First-principles data

With vdW-DF-cx, we obtain for the (010) TaTiSi₂ surface (space group P6̄m2) (4.4-Å-thick slab) (remark: doubtful: it includes the strain energy of another functional's geometry) a surface energy of 2.32 J/m2.
With PET-MAD-S 1.6 (machine-learned potential), we obtain for a Ge dopant on a P site (site 4 of 5) in Al₂In₃P₅ (space group Cm) (1 out of 15) a substitution energy of 1.94 eV.
Calculations on Fe₆ZrSi₅Ge (space group P6̄m2) with DFT (PBEsol) (remark: not the ground state) yield an energy of formation of -0.55 eV/atom.
Calculations on Si₈GeC₇ (space group Pm) with PET-MAD-S 1.6 (machine-learned potential) yield a bulk modulus of 167 GPa.
With PET-MAD-S 1.6 (machine-learned potential), we obtain for a Bi dopant on a Te site (site 1 of 3) in Mo₂SeTe₃ (space group P3m1) (1 out of 12) (remark: doubtful: it includes the strain energy of another functional's geometry) a substitution energy of 1.02 eV.
Calculations on a neutral Zr vacancy in Ba2ZrSnO6 (space group Fm-3m) (40-atom cell) with DFT (PBE) (remark: doubtful: the moment doesn't fit the electron count, so bands are partly filled on this k-mesh) yield a net spin moment of the cell of 3.334 μB and a largest spin moment on one atom of 0.291 μB.
Calculations on the (010) GaAuO₃ surface (space group Cc) (18.8-Å-thick slab) with PBE+D3(BJ) (remark: doubtful: it includes the strain energy of another functional's geometry) yield a surface energy of 0.80 J/m2.
With DFT (r2SCAN), we obtain for the (111) L12 CuAu₃ surface (9.2-Å-thick slab) a surface energy of 0.95 J/m2.